Calculated properties

the aqueous cleavage of the Si-O bond of Si(OSi(OH)3)F2-OSi(OH)3 (a cluster model of SiO2) by F⁻, 3 further explicit waters, etchant at 1 mol/L, an alternative to the lowest path found, associative path | ωB97M-V/SMD//B3LYP-D4 (remark: this method missed its lab check) | ΔG‡(25 °C, largest rise from reactants or any earlier minimum): 56.7 kJ mol⁻¹
the aqueous cleavage of the Si-O bond of SiF3-OSi(OH)2F (a cluster model of SiO2) by HF, 3 further explicit waters, etchant at 1 mol/L, associative path | PBE0-D3(BJ)/SMD//B3LYP-D4 (remark: this method missed its lab check) | ΔG‡(25 °C, largest rise from reactants or any earlier minimum): 25.5 kJ mol⁻¹ | log10(k$_{Eyring}$/s⁻¹) per bond at 25 °C with 1 mol/L etchant: 8.3
reaction in which aqueous acid, as H$_3$O⁺, hydrolyzes the Hf–N bond of a Hf(OH)$_3$-NH$_2$ cluster mimicking an oxidized hafnium nitride surface, hydrolysis reaction, 3 additional explicit waters, etchant concentration 1 mol/L | r2SCAN-D4/SMD//B3LYP-D4 (remark: this method missed its lab check; the metal has fewer neighbors than in many solids, so may react far more easily than its film; the metal may hold too few waters; ωB97M-V's barriers on metals are below measured ones) | ΔG‡(25 °C, largest rise from reactants or any earlier minimum): 46.1 kJ mol⁻¹ | log10(k$_{Eyring}$/s⁻¹) per bond at 25 °C with 1 mol/L etchant: 4.7
aqueous GeCl$_2$(OH)-OGeH$_3$ + F⁻ reaction (Ge–O cleavage, GeO$_2$ cluster model), associative attack at 1 molar etchant, with 3 more water molecules included explicitly | ωB97M-V/C-PCM//B3LYP-D4 (remark: this method missed its lab check) | ΔG‡(25 °C, largest rise from reactants or any earlier minimum): 41.1 kJ mol⁻¹ | log10(k$_{Eyring}$/s⁻¹) per bond at 25 °C with 1 mol/L etchant: 5.6
aqueous cleavage of the In-O bond of In(OH)2(H2O)-OGa(OH)2(H2O) (a cluster model of an oxide of In, Ga, Zn or Sn, such as IGZO or ITO) by HF with H3O⁺, microsolvated by 3 additional waters, etchant at 1 mol L⁻¹ with its components already associated, alternative to the lowest-energy path found, new group first adds to the metal | r2SCAN-D4/SMD//B3LYP-D4 (remark: this method missed its lab check; the metal has fewer neighbors than in many solids, so may react far more easily than its film; the metal may hold too few waters; ωB97M-V's barriers on metals are below measured ones; forms with a further bridge, which can be much lower, were left out) | ΔG‡(25 °C, largest rise from reactants or any earlier minimum): 56.0 kJ mol⁻¹
aqueous cleavage of the Si-As bond of SiH2(OH)-AsH2 (a cluster model of arsenic-doped silicon) by F⁻, associative attack at 1 molar etchant, with 3 more water molecules included explicitly | r2SCAN-D4/SMD//B3LYP-D4 (remark: this method missed its lab check) | ΔG‡(25 °C, largest rise from reactants or any earlier minimum): 39.2 kJ mol⁻¹ | log10(k$_{Eyring}$/s⁻¹) per bond at 25 °C with 1 mol/L etchant: 5.9
Si–O hydrolysis (cluster: Si(OSiH$_3$)F$_2$-OSiH$_3$, model for: SiO$_2$, reagent and solvent: water), 3 additional explicit water molecules, pure water, associative mechanism | r2SCAN-D4/SMD//B3LYP-D4 (remark: this method missed its lab check) | ΔG‡(25 °C, largest rise from reactants or any earlier minimum): 41.7 kJ mol⁻¹ | log10(k$_{Eyring}$/s⁻¹) per bond at 25 °C in pure water: 5.5
aqueous cleavage of the Si-O bond of Si(OH)3-OH by HF with H3PO4, reactants plus 3 explicit H2O, preformed etchant complex conc. 1 M, associative mechanism | LC-ωPBE-D3(BJ)/SMD//B3LYP-D4 (remark: this method missed its lab check) | ΔG‡(25 °C, largest rise from reactants or any earlier minimum): 59.7 kJ mol⁻¹ | log10 k (Eyring, per bond, k in s⁻¹, 25 °C, 1 M preassociated etchant): 2.3